According to DFT (PBE), HfTaVC3 (space group C2/c, #15) has a computed band gap of 0.00 eV.
According to PBE+D3(BJ), HfSnS4 (space group C2/m, #12) (-3.6% uniaxial strain along [001]) has a lattice constant a of 13.05 Å, a lattice constant b of 3.654 Å, a lattice constant c of 6.129 Å, a density of 5.380 g/cm³, a mean distance to the nearest neighbour of 2.548 Å and a shortest distance from Hf to its first shell of neighbours of 2.541 Å.